Simulation summary

ordered LiRhSe1.5S0.5 (space group P3m1, #156) by r²SCANh → E_form -0.96 eV per atom
LiSr2(BO3)F2 (space group P-421m, #113) by DD-r²SCANH with spin-orbit coupling → E_g^dir − E_g (DD-r2SCANH) 0.00 eV
MoSeS (space group P3m1) by vdW-DF3-opt2 → interlayer sliding barrier 4.11 meV/Å^2, sliding barrier ΔE_slide (larger value if there are two inequivalent gaps) 4.11 meV/Å^2
Cs2HfCl6 (space group P-3m1), temperature: 300 by Boltzmann equation in r²SCAN → average lattice thermal conductivity at room temperature (r2SCAN) 0.42 W/m-K, smallest principal value of the lattice thermal conductivity tensor at room temperature from the Boltzmann transport equation with r²SCAN 0.33 W/m-K, lattice thermal conductivity anisotropy ratio κ_max/κ_min at room temperature (BTE, r2SCAN) 1.40, average phonon broadening relative to mode frequency at room temperature from the BTE with the r2SCAN functional 6.3 %, wave-like tunneling fraction of the lattice thermal conductivity at room temperature from the Boltzmann transport equation with r2SCAN 23 %
Lu2SiBr2 (space group P-3m1, #164) by HSE06+D3 → calculated E_g^dir 0.83 eV, density 6.79 g/cm³, decomposition energy (negative if stable) 21 meV atom⁻¹
La2CI (space group P63/mmc, #194) by r2SCAN meta-GGA → ρ_ph(300 K) along the best-conducting direction (r2SCAN) 54.03 μΩ-cm, resistivity anisotropy ρ_max/ρ_min (r2SCAN) 38.59, Ziman resistivity ρ_e-ph at T = 77 K (r²SCAN) 12.54 μΩ-cm, temperature coefficient of the phonon-limited resistivity at room temperature in r2SCAN 0.37 % per K, Drude momentum relaxation time at room temperature calculated with r²SCAN 7.7 fs, plasma energy ħω_p (r2SCAN) 2.81 eV
PbZnTe2 (lead zinc telluride) (space group R3m, #160) by HSE06 hybrid DFT → calculated E_g^dir 1.51 eV
LiSnSb (lithium tin antimonide) (space group R3m, #160) by PBEsol, Reuss's bound at 300 K → PBEsol-calculated K_Reuss at room temperature 23 GPa
MgZn2-type ZrOs2 by r2SCAN meta-GGA → E_form -0.43 eV per atom
ScNb3S8 (scandium niobium sulfide) (space group P-3m1, #164) by r2SCAN meta-GGA → calculated bandgap energy 0.00 eV
BaAg2GaAs (space group I4mm) by r²SCAN+rVV10 → magnetization M 0.00 μB per atom
Cs2LiLaI6 (cesium lithium lanthanum iodide) (space group I4/m, #87) by r²SCAN+rVV10 → atomic volume 43.8 Å3/atom